DFT results

- La2CoCuC in P4/mmm: HSE06 hybrid DFT calculated E_gap 0.00 eV
- NaRhGa in P4/nmm: MACE-MPA-0 (machine-learned potential) K0 36 GPa
- MnAg2AuS4 in I-42m: r2SCAN meta-GGA N(E) within ~0.2 eV of EF 0.490 states/eV per atom, spin polarisation near the Fermi level 51.72 %, maximum atom-resolved spin moment 3.057 μ_B
- Fr2PdH6 in Fm-3m: HSE06 hybrid DFT calculated E_gap 4.40 eV
- Ga3Al3P4Bi2 in Pmm2, fixed Ga3Al3P4Sb2 cell: DD-RSH-CAM calculated E_gap 0.79 eV
- Ti4NiPd in P4/mmm: DFT (PBEsol) N(E) within ~0.4 eV of EF 0.827 states/eV per atom
- In3AlP3Sb in R3m: PET-OMat-S (machine-learned potential) cell volume per atom 27.2 Å^3/atom
- TiPtS3Te in P3m1: HSE06 hybrid DFT N(E) within ~0.2 eV of EF 0.156 states/eV per atom
- CsLaTe2 in R3m: M05 calculated smallest direct gap 3.751 eV
- Na2LiTlI4 in Cmmm, ε_biax = -1% in the (010) plane: DFT-LDA lowest optical phonon frequency at Γ (imaginary shown as negative) 33.21 cm-1, average high-frequency dielectric constant 4.744, mean long-wavelength refractive index 2.178
- Al2CO in I-42d: HSE06 hybrid DFT (remark: doubtful: it includes the strain energy of another functional's geometry) total-energy difference E − E_R-3m 22.95 meV per atom
- Na2NiZnO4 in P2/m, -2.4% uniaxial strain along [100]: r2SCAN meta-GGA cell volume per atom 9.9 Å^3/atom
- TiS2 in P4_2/mnm: CHGNet 0.3.0 (machine-learned potential) (remark: without LO-TO splitting) top zone-centre optical mode 382 cm-1
- W6MoRh in Cmmm: HSE06 hybrid DFT N(E) within ~0.2 eV of EF 0.615 states/eV per atom, isotropic shear modulus μ (Hill approximation) 134.7 GPa, VRH Young's modulus 353.8 GPa, Poisson's ratio (Voigt–Reuss–Hill average) 0.313, longitudinal sound speed in the polycrystalline material 5.330 km/s, speed of sound (shear waves, polycrystal) 2.781 km/s
- BaSrAlTaO6 in F-43m: HSE06 hybrid DFT calculated E_gap 5.18 eV
- Pb3Nb2O8 in R-3m: MACE-MPA-0 (machine-learned potential) heat of formation -2.03 eV/atom
- RuPSe in P2_1/c: PET-MAD-S 1.6 (machine-learned potential) (remark: without LO-TO splitting) top zone-centre optical mode 374 cm-1
- ScRhPdCu in Pmmm: DFT (PBEsol) (remark: without LO-TO splitting) top zone-centre optical mode 247 cm-1
- Li2YScSeS3 in Pm: HSE06 hybrid DFT calculated smallest direct gap 2.562 eV
- Co2Si2Ge in P-3m1: HSE06 hybrid DFT (remark: without LO-TO splitting) top zone-centre optical mode 416 cm-1
- YIn2S3 in P-3m1, fixed YSc2S3 cell: PET-OMat-S (machine-learned potential) (remark: without LO-TO splitting) top zone-centre optical mode 279 cm-1
- InGa3PSb3 in Cm: OFR2 cell volume per atom 22.3 Å^3/atom
- Nb4ZnC2S in P-6m2: r2SCAN meta-GGA N(E) within ~0.2 eV of EF 0.471 states/eV per atom
- Cu2PtNiAl2 in P4mm: r2SCAN meta-GGA volumetric mass density 9.440 g/cm3, mean NN distance 2.496 Å, length of lattice vector a 3.013 Å, c-axis length 8.427 Å, average first-shell bond length around the Cu site 2.658 Å